First-principles data

With r²SCAN, we obtain for Ga₂SiN₃ in Pnnm, orthorhombic a density of 5.03 g/cm³, an energy above competing phases of 70 meV/atom and a cohesive energy of 4.91 eV/atom. Calculations on Au₂RuMoO₆ in P1̄, triclinic with r2SCAN+U yield a formation energy of -1.0 eV per atom. With r²SCAN, we obtain for Nb₆MnPd in Pm3̄, cubic a volume of 17 Å³ per atom. With r2SCAN+rVV10, we obtain for a (0001)-oriented KNbSe₂ surface in P6₃/mmc, hexagonal (another cut) (remark: may be polar) a surface energy of 1.1 J/m².